Cd3S2Se (C2)
functional: PET-OMat-S+D3(BJ) (machine-learned potential)
atomic volume: 22.7 Å³/atom

Si3Ge3N8 (R-3m)
functional: DFT-r2SCAN
min. optical phonon freq. at Γ (imag. as negative): 152.2 cm⁻¹
lattice thermal conductivity (κxx + κyy + κzz)/3 at 300 K: 49.48 W/(m K)
300 K lattice thermal conductivity (LTC) transverse to the c axis: 48.73 W/(m K)
lattice thermal conductivity κL along c at 300 K: 50.98 W/(m K)
isotopically pure lattice thermal conductivity κ_pure at 300 K, averaged over x, y and z: 52.43 W/(m K)